compound, symmetry, system, theory, remark, density of states within about 0.2 eV of the Fermi level [states/eV per atom], mean Fermi velocity [10⁵ m/s], spin polarisation near the Fermi level [%], shear modulus (Hill average) [GPa], Young's modulus (Hill average) [GPa], elastic constant C11 [GPa]
tetragonal CuCoSe2, P-4m2, on the lattice of MnCoSe2, r²SCAN+rVV10, doubtful: it relaxed to a cell whose proportions differ from the given one's by over 8%, 0.670, 2.543, -11.12, 9.53, 23.20, 60.86